DFT results

Q: What does r²SCAN+rVV10 give for a neutral vacant In site (Va_In) in chalcopyrite CuInTe₂ (In-rich limit) (remark: ends as Cu on In's site, 4.4 Å from a vacancy of Cu)?
A: The defect formation enthalpy ΔHf is 1.4 eV.

Q: What does DFT (r2SCAN) give for rhombohedral Ba₂HgO₃ [R3̄m, rhombohedral]?
A: The Vzz at the Hg nucleus is -77.8 ×10²¹ V/m² and the EFG asymmetry parameter η at the Hg site is 0.00.

Q: What does DFT (r2SCAN) give for La6RuIr2 [P21/c]?
A: The magnitude of e²qQ/h at the Ir site is 425 MHz and the highest zero-field quadrupole resonance frequency of the Ir nuclei is 214 MHz.

Q: What does DFT (r2SCAN) give for MgZr3Mn2 [P4/mmm]?
A: The Curie temperature is 795 K, the magnetic transition temperature from mean-field theory (MFT) is 1040 K, the Curie–Weiss temperature is 1040 K and the bandwidth of the spin-wave dispersion is 287 meV.

Q: What does r²SCAN+rVV10 give for orthorhombic PPbRbS₄ [P2₁2₁2₁, orthorhombic] (calculated at 300 K)?
A: The ω at 50% κph accumulation (100 nm grains) is 24 cm-1 and the ω at 90% κph accumulation (100 nm grains) is 215 cm-1.

Task: estimate the r²SCAN with spin–orbit coupling result for rhombohedral Ca₃FeO₆Rh [R3̄c, rhombohedral].
Answer: MCA constant 0.53 MJ/m³ and MAE 0.43 meV per magnetic atom

Task: estimate the DFT (r2SCAN) result for tetragonal AuNbRhTi [P4mm, tetragonal].
Answer: Vzz at the Au nucleus -14.3 ×10²¹ V/m² and EFG asymmetry parameter η at the Au site 0.00

Q: What does hybrid DFT (HSE06) give for hexagonal Ba₃InO₉Rh₂ [P6₃/mmc, hexagonal]?
A: The theoretical E_gap is 0.8 eV.

Q: What does r²SCAN with HSE06 band edges give for a Cl atom occupying an O lattice site (Cl_O) in AlO₃Sc perovskite (Wyckoff position 4c at (0.46, 0.25, 0.62), growth conditions giving the defect its lowest formation energy) (remark: further charges may be stable)?
A: The ΔEf(q = +1) with the Fermi energy at the VBM is -0.88 eV.

Task: estimate the r²SCAN+rVV10 with HSE06 band edges result for a vanadium atom occupying a Ca lattice site in tetragonal BiCa₂NSr [P4/mmm, tetragonal] (remark: further charges may be stable).
Answer: no-phonon line energy for electron trapping by the defect in charge state +2 0.44 eV

Q: What does r²SCAN+rVV10 give for Pt3Te8 [R-3]?
A: The Vzz at the Pt nucleus is -5.18 ×10²¹ V/m² and the EFG asymmetry parameter η at the Pt site is 0.74.

Q: What does DFT (r2SCAN) give for interstitial H next to interstitial O in monoclinic ZrO2 [P21/c]?
A: The (1+/3+) defect level above the top of the valence band is 0.04 eV.

Q: What does DFT (r2SCAN) give for orthorhombic PdPt₄Rh [Fddd, orthorhombic]?
A: The Vzz at the Rh nucleus is -1.17 ×10²¹ V/m² and the EFG asymmetry parameter η at the Pd site is 0.05.

Task: estimate the HSE06 with spin–orbit coupling result for holes in half-Heusler TaFeSb [F-43m].
Answer: Seebeck coefficient S at T = 300 K and doping concentration 1e+18 cm⁻³ 664 μV/K, Seebeck coefficient S at T = 300 K and doping concentration 1e+19 cm⁻³ 466 μV/K, Seebeck coefficient S at T = 300 K and doping concentration 1e+20 cm⁻³ 270 μV/K and Seebeck coefficient S at T = 300 K and doping concentration 1e+21 cm⁻³ 102 μV/K

Task: estimate the DFT (r2SCAN) result for tetragonal FeHfMnTa [P4mm, tetragonal].
Answer: Néel transition temperature 299 K, magnetic transition temperature from mean-field theory (MFT) 378 K, bandwidth of the spin-wave dispersion 305 meV, maximum spin wave speed c_max 35 km s⁻¹ and lowest spin-wave speed c_min 18 km s⁻¹

Task: estimate the r²SCAN+rVV10 result for monoclinic Ba₆I₃IrSe₂ [C2/m, monoclinic].
Answer: NN Ba–Ir separation 3.02 Å, NN Ba–Se separation 3.27 Å and NN Ba–I separation 3.60 Å

Q: What does r²SCAN with HSE06 band edges give for Mn on Sn's site in ilmenite-type MgSnO3 [R-3]?
A: The (1+/2+) defect level above the top of the valence band is 0.40 eV.

Task: estimate the r²SCAN with HSE06 band edges result for a Nb atom occupying a Ga lattice site (Nb_Ga) in beta-Ga₂O₃ [C2/m, monoclinic] (4i site at (0.34, 0, 0.19)) (remark: further charges may be stable).
Answer: (1+/2+) defect level below the bottom of the conduction band 1.06 eV

Task: estimate the DFT (r2SCAN) result for monoclinic AuLa₂PdRh [P2₁/m, monoclinic].
Answer: EFG asymmetry parameter η at the Pd site 0.03

Task: estimate the r²SCAN with spin–orbit coupling result for tetragonal Fe₂Si₂Zr [I4/mmm, tetragonal].
Answer: MCA constant -1.67 MJ/m³ and MAE -0.37 meV per magnetic atom

Q: What does DFT (r2SCAN) give for CaIrGaAl3 [Pmma]?
A: The Vzz at the Ir nucleus is 6.86 ×10²¹ V/m² and the EFG asymmetry parameter η at the Ir site is 0.53.

Task: estimate the r²SCAN+rVV10 shifted to the HSE06 gap result for HgZnCl2 [I4/mcm].
Answer: optical constant n at 589 nm 1.75

Q: What does r²SCAN+rVV10 give for monoclinic AuSSb₃ [P2₁/m, monoclinic]?
A: The Vzz at the Au nucleus is 5.81 ×10²¹ V/m², the EFG asymmetry parameter η at the Au site is 0.81, the magnitude of e²qQ/h at the Au site is 76.9 MHz and the highest zero-field quadrupole resonance frequency of the Au nuclei is 42.5 MHz.

Q: What does HSE06 with spin–orbit coupling give for AgCu2SbS4 [I-42m]?
A: The thermoelectric power of the undoped crystal at 600 K is -341 μV/K and the thermoelectric power of the undoped crystal at 900 K is -180 μV/K.